HSE06 run on Gd₂Li₂In (P4/mbm, no. 127) finished: magnetic moment = 3.3 Bohr magnetons per atom
SG4 run on Cu2MgGeSe4 (I-4) finished: ΔEf = -0.4 eV/atom
PBEsol run on PbGeS₂O₈ (R-3m, no. 166) finished: ΔEf = -1.4 eV/atom
GAM run on MgBe₂Zn₂S₅ (R3m, no. 160), -1% biaxial strain parallel to (10-10) finished: effective mass of electrons = 0.31 m_e
MS1 run on Cd₅HgSSe₅ (R3, no. 146) finished: calculated electronic band gap = 0.7 eV
r2SCAN run on B₅AlP₅As (P3m1, no. 156) finished: mean atomic volume = 13 Å³ per atom
PBEsol run on Ca₂Ir₄ZnSi₃ (P-4m2, no. 115), same cell size and shape as Ca₂Ir₄ZnGe₃ finished: stiffness matrix element C33 = 180.6 GPa, stiffness matrix element C44 = 46.00 GPa, Poisson's ratio (Voigt–Reuss–Hill average) = 0.319, polycrystalline longitudinal sound velocity = 4.520 km s⁻¹, isotropic aggregate VS = 2.332 km s⁻¹, θD^el = 298.8 K
r2SCAN run on TiPdNiAl (P-6m2, no. 187), -1% biaxial strain parallel to (10-10) finished: mean atomic volume = 14 Å³ per atom
SCAN run on NaLi₂AcBi₂ (P-3m1, no. 164) finished: ΔEf = -0.8 eV/atom
PBEsol run on Pd₈Mn (I4/mmm, no. 139), AFM stacking of FM (001) layers finished: cell length a = 8.187 angstrom, c = 3.873 angstrom, density ρ = 11.60 g/cm^3, average nearest-neighbor distance ⟨dNN⟩ = 2.701 angstrom
vdW-DF2 run on Ca₃GeO₅ (P-43m, no. 215), -0.5% biaxial strain parallel to (001) finished: effective mass of electrons = 0.42 m_e
LDA run on CaCoNiGe₂ (I-4m2, no. 119), -2% biaxial strain parallel to (001) finished: magnetic moment = 0.0 Bohr magnetons per atom